{"compound": "bilayer of α-In2Se3 (fourfold side down) in AbBcA CaAbC stacking", "system": "sites lettered from the bottom, anions in capitals", "method": "optB86b-vdW", "remark": "not checked against measurements; rough, as the gap is nearly or fully closed; a layer's own planes slip at some shifts, so it may keep its form only by symmetry; sensitive to the choice of valence shells", "energy relative to AbBcA BcCaB stacking [meV per unit cell]": 12.81, "van der Waals gap (distance between facing atomic planes) [Å]": 3.047}
{"compound": "bilayer of α-In2Se3-type In2S3 (fourfold side down) with its upper layer shifted 1/6 of the cell's long diagonal from AbBcA AbBcA stacking", "system": "sites lettered from the bottom, anions in capitals, AbBcA BcCaB is at 1/3", "method": "r2SCAN+rVV10", "remark": "not checked against measurements; rough, as the gap is nearly or fully closed; a layer's own planes slip at some shifts, so it may keep its form only by symmetry", "energy relative to AbBcA BcCaB stacking [meV per unit cell]": 52.22, "van der Waals gap (distance between facing atomic planes) [Å]": 3.337, "potential step (top vacuum minus bottom vacuum) [mV]": -3146.9}
{"compound": "bilayer of α-In2Se3-type Ga2S3 (fourfold side down) midway between AbBcA BcCaB and AbBcA CaAbC stacking", "system": "sites lettered from the bottom, anions in capitals", "method": "rev-vdW-DF2", "remark": "not checked against measurements; sensitive to the choice of valence shells", "energy relative to AbBcA BcCaB stacking [meV per unit cell]": 17.55, "van der Waals gap (distance between facing atomic planes) [Å]": 3.218}